First-principles data

Compound  Symmetry  Case  Method  Remark  Magnetic moment [μ_B/atom]  experiment
Cr2MnO4  Fd-3m  -  TPSS  not the ground state  1.57  saturation moment per atom = 0.171 μB (spinel, 4 K)
L10 FeNi  P4/mmm  -  revPBE  -  1.66  Fe0.5Ni0.5 (alloy, Fm-3m): saturation moment per atom = 1.56 μB (single crystal, 300 K, disordered, volume magnetization)
tetragonal Cu₂Co  I4/mmm  -  WC  -  0.54  -
CoAl  -  (110) film, about 10 Å thick, with Pt for the outermost Al  PBEsol  -  0.47  -
Ni2MnGa  -  (100) film, about 8 Å thick ({110} on the underlying tetragonal axes), with Re for the outermost Mn  PBEsol  -  0.57  -
hcp cobalt metal  P6₃/mmc  (0001) face, 4.0 Å slab  PBEsol  -  1.64  -
orthorhombic MnNbP  Pnma  (010) face, 5.4 Å slab  r2SCAN  -  0.97  -
hexagonal Co₅Fe  P6̄m2  (112̄0) face, 6.1 Å slab  r2SCAN  -  2.00  -